Computed values

| Compound | Case | Method | Remark | Net spin moment (charge state +1) [μB] | Length of the O atom's shortest bond, to Ga (charge state +1) [Å] | Intrinsic atomic orbital (IAO) charge of the O atom (charge state +1) [e] | Largest Hirshfeld spin of one atom, on N (charge state +1) [μB] |
|---|---|---|---|---|---|---|---|
| interstitial O near the interface of SiO2 on the polar faces of GaN | 5.1 Å into the GaN from interface 2, the N face, (000-1), of GaN against SiO2, bonded to 4 Ga at charge +2, bonded to 3 Ga at charge -2 | HSE06 | one site in one model; the defect moves or rebonds away from this site | 1 | 1.991 | -0.70 | 0.38 |